[optB88-vdW//rev-vdW-DF2] N₂H₄* → 2 NH₂* at an Mo(110) surface covered beforehand by 2.3 (EtCp) per square nanometre, surface cell area 1.75 nm² (remark: the same calculation in rev-vdW-DF2 missed its lab check on clean surfaces' barriers): activation barrier from the adsorbed reactant = 0.24 eV, reverse activation barrier from the separately adsorbed products = 3.14 eV
[optB88-vdW//rev-vdW-DF2] elementary step Al(CH₃CH(CH₂)CH₃)(CH₃O)* → Al(CH₃O)* + CH₃CH(CH₂)CH₃* on Al-terminated D0_23 ZrAl₃(110) (remark: the same calculation in rev-vdW-DF2 missed its lab check): activation barrier from the adsorbed reactant = 0.95 eV
[optB88-vdW//rev-vdW-DF2] the reaction CHCCHO* → CHCCO* + H* on Rh(100) (remark: the same calculation in rev-vdW-DF2 missed its lab check): activation barrier from the adsorbed reactant = 0.86 eV, energy of the transition state relative to the gas-phase reactant = -3.01 eV
[r2SCAN+rVV10//rev-vdW-DF2] the reaction IrCp(CO)2* → Ir(cyclo[CCHCHCHCH])(CO)2* + H* on Ir(211) precovered with 7.7 NH per nm², 1.82 nm² cell (remark: the same calculation in rev-vdW-DF2 missed its lab check on clean surfaces' barriers): activation barrier from the adsorbed reactant = 0.63 eV, energy of the transition state relative to the gas-phase reactant = -2.78 eV, energy of the transition state less that on the clean surface, both relative to the gas = 2.03 eV